First-principles data

| Crystal | System | Method | Remark | ¹⁷O quadrupole coupling C_Q (eQV_zz/h) [MHz] |
|---|---|---|---|---|
| amorphous InGaZnO4 | O atom (bonded to 1 In, 1 Ga and 2 Zn; 2.49 Å from the defect) at interstitial H (charge +1; as a hydroxyl; nearest metals Ga at 2.4 Å, Zn at 2.5 Å, Zn at 2.7 Å, Zn at 2.8 Å and Ga at 3.0 Å) | LAK on r²SCAN geometries | such values missed their lab check; a learned potential made the glass | -2.95 |